Computed values

a-La2Hf2O7, Mo_Hf / HSE06 (remark: this method missed its lab check; a learned potential made the glass) / σ of the vertical level E − E_V over sites, q = +2 → +1 0.21 eV / σ of the vertical level E − E_V over sites, q = +1 → +2 0.16 eV / σ of the vertical level E − E_V over sites, q = +1 → 0 0.35 eV / σ of the vertical level E − E_V over sites, q = 0 → +1 0.24 eV / σ of the vertical level E − E_V over sites, q = 0 → -1 0.27 eV / σ of the vertical level E − E_V over sites, q = -1 → 0 0.28 eV